Simulation summary

hexagonal Si3Ti5 in P63/mcm, #193, dissolved Co, element-rich limits at μi = μi(pure element) or where a vacancy formation energy reaches zero, other compounds neglected by PBEsol on r2SCAN geometries (remark: the same calculation in r2SCAN missed its lab check) -> activation energy for Ti-vacancy-mediated diffusion at equilibrium under Ti-rich conditions, referenced to the most stable site 6.48 eV, activation energy for Ti-vacancy-mediated diffusion at equilibrium under Si-rich conditions, referenced to the most stable site 4.20 eV